Calculated properties

[r²SCAN] MgNbCo2 (space group Fm-3m, No. 225), (110) surface plane, film 8.4 angstroms in thickness: mean nearest-neighbour (NN) spacing = 2.511 angstrom, height difference between the highest and lowest nuclei in the film = 6.884 angstrom, separation of the closest pair of atoms = 2.449 angstrom
[GGA-PBEsol] LaZr2Ir2 (space group I4/mmm), neutral Ir interstitial, 25-atom cell, from the pure elements: formation enthalpy = -0.1 eV
[PET-MAD-S 1.6 (machine-learned potential)] SrPdTe (space group P-6m2): G_Hill = 29.04 GPa, aggregate Young's modulus Y (VRH) = 74.92 GPa, single-crystal elastic constant C11 = 127.3 GPa, single-crystal elastic constant C12 = 66.32 GPa, single-crystal elastic constant C13 = 28.51 GPa, single-crystal elastic constant C33 = 72.46 GPa
[PET-OMat-S (machine-learned potential)] Fe2Ni10AsP (space group I4/mmm): V/N = 12 Å³/atom
[HSE12s] ordered PtSe1.8Te0.2 (space group P3m1, No. 156), neutral Se vacancy (site 7 of 9), 45 atoms/cell: density of states within about 0.4 eV of the Fermi energy = 0.197 states/eV per atom
[SevenNet-l3i5+D3(BJ) (machine-learned potential)] Cd3ZnS3Se (space group Cm, No. 8): K0 = 59 GPa
[HSE] indium arsenate (space group I4_1/amd, No. 141), (100) surface plane, film 10.3 angstroms in thickness: surface energy γ = 0.5 J/m^2
[TASK] Sn2NiF6 (space group P-3, No. 147), two-dimensional (2D) nanosheet, thickness 1 layer: magnetic moment per atom = 0.2 μB/atom
[HISS] YRu2Ga2B (space group P4/mmm, No. 123), Pt incorporated on the Ru sublattice, site fraction 1/8: density of states within about 0.4 eV of the Fermi energy = 0.212 states/eV per atom
[HSEsol] Ge10Si5C (space group Pm, No. 6), P incorporated on the Ge sublattice (site 3 of 10), site fraction 1/20: density of states within about 0.4 eV of the Fermi energy = 0.090 states/eV per atom
[RS-DDH] Al6As5Sb (space group P-4m2, No. 115): theoretical largest energy gap near the Fermi level = 1.727 eV, theoretical energy of the lowest unoccupied state relative to the highest occupied state = 1.727 eV
[LDA] Hf2TiSe3Te3 (space group P3m1), As substituting for Te (site 3 of 3), 1 in 12: density of states within about 0.4 eV of the Fermi energy = 0.275 states/eV per atom
[r²SCAN] Y4AuAl3 (space group P4/mmm, No. 123): E_f = -0.6 eV atom⁻¹
[PBEsol+D3(BJ)] Cu2HgSiS2Se2 (space group Fmm2, No. 42), (110) surface plane, film 13.9 angstroms in thickness (remark: doubtful: it includes the strain energy of another functional's geometry): surface energy γ = 0.9 J/m^2
[r²SCAN] Y7RuI12 (space group R-3, No. 148), Lu incorporated on the Y sublattice (6-fold site), site fraction 1/14: density of states within about 0.4 eV of the Fermi energy = 0.380 states/eV per atom, spin polarization ratio near the Fermi energy = -25.05 %, total spin moment ms of the cell = 2.004 μ_B, maximum atom-resolved spin moment = 0.084 μ_B
[SevenNet-0 (machine-learned potential)] MnCoPt2Ni2 (space group P2/m), (110) surface, 13.7 Å film: surface energy γ = 1.6 J/m^2
[HISS] NiSn (space group P6/mmm), (10-11) surface, 8.3 Å film: density of states within about 0.2 eV of the Fermi energy = 0.459 states/eV per atom
[HSE03] ZrNi2Ga, (110) film, about 8 Å thick: work function Φ = 3.8 eV
[GGA-PBEsol] Sc4RuCo (space group I422, No. 97), neutral Co vacancy, 24 atoms/cell: density of states within about 0.4 eV of the Fermi energy = 1.098 states/eV per atom
[GGA-PBEsol] NiCu5 (space group Amm2), (010) surface, 7.5 Å film: surface energy γ = 2.1 J/m^2
[SCAN+rVV10] ordered Si0.5Ge0.5 (space group Pmm2, No. 25), P incorporated on the Si sublattice (site 3 of 5), site fraction 1/16 (remark: doubtful: it includes the strain energy of another functional's geometry): substitution energy E_sub = 0.6 eV
[r²SCAN+SOC] Ta5Nb2 (space group I4/mmm, No. 139), (001) surface plane, film 11.5 angstroms in thickness: theoretical energy band gap = 0.0 eV
[r²SCAN+D4] AuAg (space group P-3m1, No. 164), neutral Au-on-Ag antisite, supercell of 36 atoms, under gold-rich conditions (remark: doubtful: it includes the strain energy of another functional's geometry): formation enthalpy = -0.2 eV
[HISS] Sr2PdAg (space group P4/mmm, No. 123): theoretical energy band gap = 0.0 eV